We ran B3PW91 on YGaBr6 (Fm-3m) and found that its calculated bandgap is 2.29 eV.
When cubic Pd2MnGa (Fm-3m) (external pressure of 5 GPa) is calculated with DFT (r2SCAN), the total magnetic moment per atom is 1.09 μB per atom.
We ran MS0 on tetragonal RuPt6Ni (P4/mmm) and found that its N(E) within ~0.2 eV of EF is 1.114 states/eV per atom, its degree of spin polarisation around EF is -5.15 % and its maximum local spin moment is 0.986 μB.
We ran rMS-RPBEl on monoclinic Ag2InSn (P21/m) (remark: doubtful: it includes the strain energy of another functional's geometry) and found that its formation energy per atom is 0.01 eV/atom.
When monoclinic SrTaO2 (C2/m) is calculated with vdW-DF-C09, the average volume per atom is 13.1 A^3/atom.
We ran rVV10 on monoclinic WSnSe4 (Cm) and found that its average volume per atom is 25.0 A^3/atom.
We ran DFT (r2SCAN) on monoclinic Rh4NiAgAl6 (C2/m) and found that its formation energy per atom is -0.84 eV/atom.
We ran GAM on hexagonal Ag12Al5Zn (P-62m) and found that its N(E) within ~0.4 eV of EF is 0.225 states/eV per atom.
When tetragonal MnAl2B2 (P4/mbm) is calculated with DFT (PBEsol), the vt (polycrystal) is 5.398 km s⁻¹ and the Debye temperature from elastic constants is 837.0 K.
We ran PET-OMAD-S (machine-learned potential) on Mo5Al2C2N (R-3m) (at 15 GPa) and found that its average volume per atom is 11.6 A^3/atom.
When cubic SmCuO3 (Pm-3m) is calculated with PET-OMat-S (machine-learned potential), the average volume per atom is 11.1 A^3/atom.
We ran GW (G0W0 from r2SCAN) on triclinic NaAgTa2N4 (P1) and found that its calculated bandgap is 2.65 eV.
When tetragonal Co2Pt4AuCu (P4mm) (+1.5% (110) biaxial strain) is calculated with DFT (PBEsol), the total magnetic moment per atom is 0.62 μB per atom.
We ran hybrid DFT (HSE06) on cubic Rb2LiScH6 (Fm-3m) (remark: doubtful) and found that its hole eff. mass (directional harmonic avg.) is 2.027 m_e.
When PbGe4Se3Te2 (I4mm) is calculated with DFT (r2SCAN) (remark: doubtful: the gap is so narrow that the bands may be inverted), the hole eff. mass (directional harmonic avg.) is 0.095 m_e.
When tetragonal BeCP2 (I-42d) is calculated with PET-OMat-S (machine-learned potential), the Hill-averaged shear modulus GH is 16.58 GPa, the E_VRH is 43.26 GPa, the C11 is 37.20 GPa, the C12 is 19.89 GPa, the C13 is 40.13 GPa and the C33 is 144.8 GPa.
We ran DFT (r2SCAN) on monoclinic AgSn2Se3 (C2/m) (C2/m-ordered) and found that its average volume per atom is 24.4 A^3/atom.
When monoclinic Mg2CdAuZn4 (Pm) is calculated with PET-MAD-S 1.6 (machine-learned potential), the formation energy per atom is -0.14 eV/atom.
We ran hybrid DFT (HSE06) on rhombohedral LiNiC2O6 (R-3) and found that its maximum local spin moment is 1.469 μB.
When monoclinic VHf2SeS5 (Cm) (external pressure of 2 GPa) is calculated with r2SCAN+rVV10, the average volume per atom is 20.3 A^3/atom.
When tetragonal Mn3Au5 (P4/mmm) is calculated with PET-OMat-S (machine-learned potential), the C44 is 58.86 GPa and the Poisson's ratio from the Hill-averaged bulk and shear moduli is 0.407.
When trigonal Sc3PtZn2 (P-3m1) is calculated with DFT-LDA, the N(E) within ~0.2 eV of EF is 0.704 states/eV per atom.
When orthorhombic Ru6Rh6CuNi3 (Fmm2) is calculated with DFT (r2SCAN), the formation energy per atom is 0.10 eV/atom.
When trigonal UBi2O6 (P-3m1) (+1.5% (0001) biaxial strain) is calculated with DFT (PBEsol), the lowest zone-centre optic mode frequency (negative when imaginary) is 64.65 cm^-1, the relative permittivity εr (electronic contribution, averaged over directions) is 7.809, the n_avg (long-wavelength limit, mean over directions) is 2.795 and the birefringence (ne − no) is -0.052.